Computed values

gaseous RuO3(OSi(OSiH3)3)(CH3) | ωB97X-D3(BJ) (remark: a species has a lower, rearranged form) | dipole moment μ 1.62 D
gaseous SiF3(NHEt) | PBE0-D3(BJ) | electric dipole moment 3.07 D | orbital energy of the HOMO -7.79 eV | calculated E_LUMO − E_HOMO 7.40 eV | zero-point correction 243.8 kJ mol⁻¹ | standard entropy S° at 298 K 388 J/(mol K) | harmonic wavenumber of the strongest infrared band 955 1/cm
gaseous BeMe2, name: dimethylberyllium | ωB97M-V without VV10//ωB97X-D3(BJ) | μ 0.00 D
gaseous Ru(SiH2Cl)(chd)Cl(CO)2, chd: 1,3-cyclohexadiene | ωB97X-D3(BJ) | dipole moment μ 7.27 D
gaseous CoI(CO), name: carbonyliodocobalt | ωB97M-V without VV10//ωB97X-D3(BJ) | μ 4.16 D
an isolated pair of neutral Ar and Pd atoms, lowest electronic state found, positive if the Pd end is positive | scalar-relativistic r2SCAN | dipole moment at R = 2 Å 0.18 D | dipole moment at R = 2.2 Å -0.13 D | dipole moment at R = 2.4 Å -0.29 D
gaseous ZrHCl, name: chlorohydridozirconium | ωB97M-V without VV10//ωB97X-D3(BJ) | μ 2.94 D
pair of neutral Ti and Tl atoms in vacuum, lowest electronic state found, positive if the Tl end is positive | scalar-relativistic r2SCAN | dipole moment at R = 0.3 Å 1.97 D | dipole moment at R = 0.35 Å 2.31 D | dipole moment at R = 0.4 Å -0.60 D | dipole moment at R = 0.45 Å 2.65 D | dipole moment at R = 0.5 Å 1.71 D | dipole moment at R = 0.6 Å -4.54 D
gaseous Ga3(CH4N)3H6 (CH4N has SMILES C[NH-]), from the crystal with space group Pna21, 4 formula units per primitive cell | rev-vdW-DF2 | dipole moment μ 1.68 D | average gallium–nitrogen bond length 2.016 angstrom
gaseous PtH(CH3)2(cod)I, cod: 1,5-cyclooctadiene | ωB97X-D3(BJ) (remark: a species has a lower, rearranged form) | dipole moment μ 6.86 D
gaseous [Ag(OtBu)]2 | PBE0-D3(BJ) | electric dipole moment 1.12 D | orbital energy of the HOMO -6.03 eV | calculated E_LUMO − E_HOMO 3.96 eV | zero-point correction 653.5 kJ mol⁻¹ | standard entropy S° at 298 K 564 J/(mol K) | harmonic wavenumber of the strongest infrared band 1214 1/cm
gaseous HfBr4, name: hafnium tetrabromide | ωB97M-V without VV10//ωB97X-D3(BJ) | μ 0.01 D
gaseous Si2H6 | PBE0-D3(BJ) | electric dipole moment 0.00 D | orbital energy of the HOMO -8.38 eV | calculated E_LUMO − E_HOMO 8.18 eV | zero-point correction 127.6 kJ mol⁻¹ | standard entropy S° at 298 K 274 J/(mol K) | harmonic wavenumber of the strongest infrared band 834 1/cm
gaseous CdI2, name: cadmium diiodide | ωB97M-V without VV10//ωB97X-D3(BJ) | μ 0.01 D
gaseous Si(NCO)4 | PBE0-D3(BJ) | electric dipole moment 0.01 D | orbital energy of the HOMO -9.16 eV | calculated E_LUMO − E_HOMO 8.43 eV | zero-point correction 151.1 kJ mol⁻¹ | standard entropy S° at 298 K 488 J/(mol K) | harmonic wavenumber of the strongest infrared band 2404 1/cm
gaseous MnCl(CO)5 | PBE0-D3(BJ) | electric dipole moment 3.20 D | orbital energy of the HOMO -7.52 eV | calculated E_LUMO − E_HOMO 5.35 eV | zero-point correction 118.4 kJ mol⁻¹ | standard entropy S° at 298 K 464 J/(mol K) | harmonic wavenumber of the strongest infrared band 2160 1/cm
gaseous AlH3(PMe3) | PBE0-D3(BJ) | electric dipole moment 5.96 D | orbital energy of the HOMO -7.36 eV | calculated E_LUMO − E_HOMO 6.85 eV | zero-point correction 351.5 kJ mol⁻¹ | standard entropy S° at 298 K 390 J/(mol K) | harmonic wavenumber of the strongest infrared band 708 1/cm
gaseous Si(CF3)(OMe)3 | PBE0-D3(BJ) | electric dipole moment 1.85 D | orbital energy of the HOMO -8.45 eV | calculated E_LUMO − E_HOMO 8.31 eV | zero-point correction 376.8 kJ mol⁻¹ | standard entropy S° at 298 K 501 J/(mol K) | harmonic wavenumber of the strongest infrared band 1164 1/cm
an isolated pair of neutral S and Tc atoms, lowest electronic state found, positive if the Tc end is positive | scalar-relativistic r2SCAN | dipole moment at R = 1.2 Å -0.84 D | dipole moment at R = 1.3 Å -0.53 D | dipole moment at R = 1.4 Å 0.00 D | dipole moment at R = 1.5 Å 0.38 D | dipole moment at R = 1.6 Å 1.72 D | dipole moment at R = 1.8 Å 2.64 D
gaseous AlH3(CO), name: carbonyltrihydridoaluminium | ωB97M-V without VV10//ωB97X-D3(BJ) | μ 2.13 D
gaseous BH2(CF3), name: (trifluoromethyl)borane | ωB97M-V without VV10//ωB97X-D3(BJ) | μ 1.96 D
gaseous W(CH3N(CH3)NH)F5 | ωB97X-D3(BJ) | dipole moment μ 7.93 D
gaseous Mo(CH3O)Cl4 | ωB97X-D3(BJ) | dipole moment μ 4.65 D
gaseous Nb(tBu)Cl4 | PBE0-D3(BJ) | electric dipole moment 3.17 D | orbital energy of the HOMO -7.96 eV | calculated E_LUMO − E_HOMO 4.28 eV | zero-point correction 331.3 kJ mol⁻¹ | standard entropy S° at 298 K 492 J/(mol K) | harmonic wavenumber of the strongest infrared band 402 1/cm
gaseous Ir(C2H4)Cp | ωB97X-D3(BJ) | dipole moment μ 1.53 D
gaseous Al2(C7H13N2)2(Me)4 (C7H13N2 has SMILES CC(C)[N-]C1=NCCC1), from the crystal with space group P21/c, 2 formula units per primitive cell | rev-vdW-DF2 | dipole moment μ 0.00 D | lowest harmonic frequency 23 1/cm | average aluminum–nitrogen bond length 1.950 angstrom | average aluminum–carbon bond length 1.987 angstrom
gaseous BCl3(OMe2) | PBE0-D3(BJ) | electric dipole moment 5.99 D | orbital energy of the HOMO -8.03 eV | calculated E_LUMO − E_HOMO 7.51 eV | zero-point correction 239.3 kJ mol⁻¹ | standard entropy S° at 298 K 392 J/(mol K) | harmonic wavenumber of the strongest infrared band 799 1/cm
gaseous AsH2(vinyl) | PBE0-D3(BJ) | electric dipole moment 0.78 D | orbital energy of the HOMO -7.49 eV | calculated E_LUMO − E_HOMO 7.13 eV | zero-point correction 151.6 kJ mol⁻¹ | standard entropy S° at 298 K 294 J/(mol K) | harmonic wavenumber of the strongest infrared band 2178 1/cm
gaseous TiCl3(OtBu), name: (tert-butoxo)trichlorotitanium | ωB97M-V without VV10//ωB97X-D3(BJ) | μ 4.41 D
gaseous Ni(C14H23)2 (C14H23 has SMILES CC(C)c1cc(C(C)C)c(C(C)C)[cH-]1), from the crystal with space group P-1, 1 formula unit per primitive cell | rev-vdW-DF2 | dipole moment μ 0.12 D | lowest harmonic frequency 32 1/cm | average nickel–carbon bond length 2.186 angstrom
gaseous CH2OMe, name: methoxymethyl radical | ωB97M-V without VV10//ωB97X-D3(BJ) | μ 1.37 D
gaseous IrF | PBE0-D3(BJ) (remark: spin-orbit coupling is treated only roughly) | electric dipole moment 3.14 D | orbital energy of the HOMO -6.77 eV | calculated E_LUMO − E_HOMO 3.02 eV | zero-point correction 3.8 kJ mol⁻¹ | standard entropy S° at 298 K 246 J/(mol K) | harmonic wavenumber of the strongest infrared band 634 1/cm